DFT results

Compound & Symmetry & Case & Method & Volume per atom [Å^3/atom] \\
\hline
AgZnGaS3 & Cm & +1% biaxial strain in the (001) plane & HSE & 21 \\